1. Pb3I4Br2 [R-3m]: r2SCAN+rVV10 theoretical density 5.93 g/cm3, energy above the lowest-energy combination of other phases 15 meV atom⁻¹, atomization energy per atom 2.81 eV atom⁻¹
2. BaAg2 [P6/mmm]: r²SCAN theoretical density 6.55 g/cm3, atomization energy per atom 2.88 eV atom⁻¹, electronic density of states at the Fermi level N(EF) 0.35 per eV per atom